DFT results

asymmetric 52.2° grain boundary (5 -11 3)/(-5 -9 7) (Σ31) in CsCl-type NiAl / r²SCAN + Landauer transport (remark: this method missed its lab check on pure metals' clean boundaries; may depend on the cell's size; a form of nearly equal energy has another resistance; may not be converged) / areal resistance: 0.685 fΩ m² / ⟨R⟩ for electrons impinging from the (5 -11 3) grain: 40.6 % / ⟨R⟩ for electrons impinging from the (-5 -9 7) grain: 42.9 % / Landauer–Büttiker conductance per unit area: 0.6095 ×10¹⁵ S/m²